Simulation summary

formula & symmetry & case & theory & remark & result \\
\hline
intermetallic TiIrCo₄ & F4̄3m, no. 216 & - & rMS-RPBEl & doubtful & density of electronic states g(E) within roughly 0.4 eV on either side of the Fermi level 1.056 states/eV per atom; spin polarization near EF -53.39 %; highest spin moment of any atom 1.693 Bohr magnetons \\
intermetallic MgPd₅Zn₂ & I4/mmm, no. 139 & neutral palladium vacancy (13-fold site), 32-atom cell & HSE12s & - & density of electronic states g(E) within roughly 0.4 eV on either side of the Fermi level 0.185 states/eV per atom \\
Y2Pt3NiGe4 & C222 & - & r2SCAN & - & density of electronic states g(E) within roughly 0.4 eV on either side of the Fermi level 0.514 states/eV per atom \\
iron cobalt tin nitride Fe₂CoSnN & P4/mmm, no. 123 & neutral nitrogen-on-tin antisite defect, 30-atom cell & PBEsol & doubtful: the average over energy may be far from the value at the Fermi level itself, and can even change the other way & density of electronic states g(E) within roughly 0.4 eV on either side of the Fermi level 0.984 states/eV per atom \\
hexagonal ZrO & - & rhenium substituting for zirconium (3-fold site), 1 in 18 & rMS-RPBEl & - & density of electronic states g(E) within roughly 0.4 eV on either side of the Fermi level 0.246 states/eV per atom \\
TiPt₃Si₃Ge & Pm, no. 6 & neutral germanium-on-silicon antisite defect (next to 5 Pt, 2 Si and 1 Ti), 32-atom cell & HSE12s & - & density of electronic states g(E) within roughly 0.4 eV on either side of the Fermi level 0.364 states/eV per atom \\
Ti₄AuSbN₂ & P6̄m2, no. 187 & neutral nitrogen vacancy, 32-atom cell & r2SCAN+SOC & - & density of electronic states g(E) within roughly 0.4 eV on either side of the Fermi level 0.664 states/eV per atom \\
lautite (CuAsS) & Pnma & Fe substituting for Cu, 1 in 8 & WC & - & density of electronic states g(E) within roughly 0.4 eV on either side of the Fermi level 0.160 states/eV per atom; spin polarization near EF -43.84 %; total magnetization of the cell 2.935 Bohr magnetons; highest spin moment of any atom 2.633 Bohr magnetons \\
intermetallic ZrV₄Mo & F4̄3m, no. 216 & niobium substituting for vanadium, 1 in 16 & optB86b-vdW & - & density of electronic states g(E) within roughly 0.4 eV on either side of the Fermi level 1.252 states/eV per atom \\
tin silicide SnSi₇ & P2₁/m, no. 11 & indium substituting for tin, 1 in 8 & LAK & - & density of electronic states g(E) within roughly 0.4 eV on either side of the Fermi level 0.133 states/eV per atom \\
GeSiC3 & Cm & neutral Ge vacancy (site 1 of 2), 50-atom cell & GFN1-xTB (tight binding) & - & density of electronic states g(E) within roughly 0.4 eV on either side of the Fermi level 0.107 states/eV per atom \\
gold tin telluride AuSn₃Te₄ & R3m, no. 160 & neutral interstitial carbon, 32-atom cell & HSE06 & - & density of electronic states g(E) within roughly 0.4 eV on either side of the Fermi level 0.335 states/eV per atom \\
intermetallic Pd₃In & Pm3̄m, no. 221 & chromium substituting for indium, 1 in 8 & HSE03 & - & density of electronic states g(E) within roughly 0.4 eV on either side of the Fermi level 0.596 states/eV per atom; spin polarization near EF 8.37 %; highest spin moment of any atom 3.762 Bohr magnetons \\
intermetallic Ca₂Mg₃Ga & R3̄m, no. 166 & tin substituting for gallium, 1 in 4 & r2SCAN+SOC & - & density of electronic states g(E) within roughly 0.4 eV on either side of the Fermi level 0.562 states/eV per atom \\
intermetallic Ag₁₄GaSn & Amm2, no. 38 & neutral silver vacancy (site 1 of 7), 32-atom cell & r2SCAN & - & density of electronic states g(E) within roughly 0.4 eV on either side of the Fermi level 0.289 states/eV per atom \\
A15 Nb3Al & Pm-3n & Ga substituting for Al, 12.5% Ga & optB88-vdW & doubtful: the cells may differ in a second way, such as a distortion that only some of them made, so their differences needn't come from the stated change & density of electronic states g(E) within roughly 0.4 eV on either side of the Fermi level 1.244 states/eV per atom \\